First-principles data

Co(0001) (clean surface), ordered monolayer of the amine C6H7N (R-NH2 → RNH2*, R = phenyl), coverage 3.81 molecules nm⁻², 2 per surface cell; rev-vdW-DF2 (remark: not checked against measurements; uncertain by about 0.2 μB); Δμ<sub>spin</sub> of the ferromagnetic slab (coated − uncoated) -0.2 μB per molecule